formula & space group & method & result \\
\hline
Bi$_{4}$O$_{3}$(BO$_{3}$)$_{2}$ & P2$_{1}$/c & r2SCAN & hole effective mass at 6 degrees from the direction perpendicular to the bc plane 4.1 mₑ; hole effective mass at 6° from the c axis 5.5 mₑ; hole mass along the b-axis 8.6 mₑ \\
FePt3 & P63/mmc & r2SCAN & volume-normalized absorption cross section of a small nanosphere in water (400–700 nm) 9.9 μm²/μm³; volume-normalized absorption cross section of a small nanosphere in water (700–1350 nm) 3.6 μm²/μm³ \\
Sr$_{2}$RhIr & Cm & r2SCAN+rVV10 & DOS at the Fermi level (SOC included) 0.77 per eV per atom \\
NaBa$_{3}$SbO$_{6}$ & R$\bar{3}$c & r2SCAN & electron band mass 0.46 mₑ \\